First-principles data

Task: estimate the harmonic transition-state theory on RPBE//rev-vdW-DF2 result for the reaction HCOOH* → HCOO* + H* on Ir(111) precovered with 3.9 CO per nm² (1.03 nm² cell).
Answer: log10 of the backward rate constant in s⁻¹ (300 °C, per site at unit coverages) 7.5

Task: estimate the r2SCAN-D4/SMD//B3LYP-D4 result for the aqueous cleavage of the Si-O bond of Si(OH)F2-OSiH3 (a cluster model of SiO2) by HF (4 further explicit waters, etchant at 1 mol/L, associative path) (remark: this method missed its lab check).
Answer: Gibbs energy barrier at 25 °C (largest rise from the reactants or any minimum reached first) 32.1 kJ/mol and log10 of the Eyring rate per bond in s⁻¹ (25 °C, 1 mol/L of etchant) 7.2